Simulation summary

formula & symmetry & system & theory & result \\
\hline
Mg2TaN3 & Cmc2_1, orthorhombic & (100) slab, 10.1 Å film & SevenNet-l3i5 (machine-learned potential) & surface energy per unit area 1.12 J/m2 \\
SrMg2PtGe & I4mm, tetragonal & - & DFT (PBEsol) & formation energy -0.63 eV/atom \\